{"compound": "diamond-cubic Ge", "space_group": "Fd-3m", "system": "iridium substitutional, global-minimum configuration found for each charge state", "method": "HSE06 hybrid DFT", "principal value of the isotropic elastic dipole tensor, P, for q = +1 and EF = E_VBM (positive = expansive) [eV]": -1.5}
{"compound": "zinc-blende GaP", "space_group": "F-43m", "system": "germanium at an interstitial site, at the energy minimum of the migration path", "method": "HSE06 hybrid DFT", "remark": "a rival form or path lies close; not checked against measurements", "principal value of the isotropic elastic dipole tensor, P, for q = +2 and EF = E_VBM (positive = expansive) [eV]": 13.8}
{"compound": "zinc-blende AlAs", "space_group": "F-43m", "system": "silicon at an interstitial site, at the energy minimum of the migration path", "method": "r2SCAN meta-GGA", "remark": "not checked against measurements", "principal value of the isotropic elastic dipole tensor, P, for q = +2 and EF = E_VBM (positive = expansive) [eV]": 5.9}